Computed values

Cd2Mg5O7 in R3m was studied in PBEsol, where its me* equals 0.29 m0.
InAuAg₃La in #160 was studied in HSE06 (remark: doubtful: the gap is so narrow that the bands may be inverted), where its me* equals 0.10 m0.
Zn₂Mg₄S₃Se₃ in #156 was studied in r2SCAN, where its me* equals 0.22 m0.
Within PBEsol+D3(BJ), HgLi₂SiS₂Se₂ in #5 is found to have a me* of 0.20 m0.
Within HSE06, ordered Cs₀.₂₅K₀.₂₅Li₀.₅Cl in #65 is found to have a me* of 0.50 m0.
Within PBEsol, ordered Mg₀.₂Zn₀.₈Te in #82 is found to have a me* of 0.10 m0.
Within HSE06, Zn₂Sn₃Mg₃O₈ in #99 is found to have a me* of 0.37 m0.
Within r2SCAN, TlAgNa₂Br₅Cl in #1 is found to have a me* of 0.48 m0.
Within r²SCAN+D3(BJ), Ga₃Al₂InN₆ in #1 is found to have a me* of 0.23 m0.
In₃NaSb₂Te₂ in #115 was studied in HLE17, where its me* equals 0.07 m0.
Within r2SCAN, Pb5SSe2Te2 in R3m (remark: doubtful) is found to have a me* of 0.15 m0.
Within PBEsol, MgZnSe2 in Pmc21 is found to have a me* of 0.14 m0.
TeSePtS₆ in #8 was studied in rVV10, where its me* equals 0.34 m0.
Ag₄OSe in #99 was studied in r2SCAN, where its me* equals 0.20 m0.
CsMgH2F in P4/mmm was studied in r2SCAN, where its me* equals 0.41 m0.
Within r²SCAN-L, PtAgCsF₆ in #149 (remark: doubtful) is found to have a me* of 3.81 m0.
Au₂SrBa₄S₂O₆ in #12 was studied in PBEsol, where its me* equals 0.55 m0.
LiAgGa2S4 in I-42m was studied in AM05, where its me* equals 0.24 m0.
Within PBEsol, ordered GeS₀.₂₅Se₀.₂₅Te₀.₅ in #160 is found to have a me* of 0.18 m0.
Within HSE06, GaTlCu₂S₄ in #82 is found to have a me* of 0.14 m0.
Within r2SCAN, HgK₂Te₂ in #139 is found to have a me* of 0.36 m0.
Within r2SCAN, PtTiSr₂O₆ in #87 (remark: doubtful) is found to have a me* of 0.39 m0.
Within r2SCAN, ScLi₂CsBr₆ in #148 (remark: doubtful) is found to have a me* of 3.51 m0.
Within r2SCAN, AgScSSe in #160 is found to have a me* of 0.72 m0.
Within HSE06, RbNaZnO2 in I4mm is found to have a me* of 0.52 m0.
ordered Cs₀.₇₅Rb₀.₂₅Cl in #65 was studied in r2SCAN, where its me* equals 0.43 m0.
Within r2SCAN, ordered Rb₀.₇₅Li₀.₂₅I₂ in #8 (remark: doubtful) is found to have a me* of 1.33 m0.
Within PBEsol, LuBaO₆I in #149 is found to have a me* of 0.58 m0.
Within LDA, GaAsSiS in #156 is found to have a me* of 0.39 m0.
Within r²SCAN+D3(BJ), Sc₂CaO₄ in #227 is found to have a me* of 0.87 m0.
Within r2SCAN, LuAuTe2 in R-3m is found to have a me* of 0.24 m0.
Within LDA, Al₅Ga₂P₄As₃ in #160 is found to have a me* of 0.35 m0.